1. Cu₃V(PO₄)₄ (Pm, monoclinic): r²SCAN Cu 3d PDOS per atom integrated over occupied states 9.1, mean energy of the filled copper 3d states measured from the Fermi level -2.84 eV, V 3d PDOS per atom integrated over occupied states 2.9, mean energy of the filled vanadium 3d states measured from the Fermi level -5.22 eV, P 3p PDOS per atom integrated over occupied states 1.0, mean energy of the filled phosphorus 3p states measured from the Fermi level -6.17 eV
2. TlC3H2S (P-1): r²SCAN Tl 6s PDOS per atom integrated over occupied states 1.9, occupied Tl 6s band centre relative to the VBM -4.58 eV, Tl 6p PDOS per atom integrated over occupied states 0.9, C 2p PDOS per atom integrated over occupied states 3.1, H 1s PDOS per atom integrated over occupied states 0.7, occupied H 1s band centre relative to the VBM -6.77 eV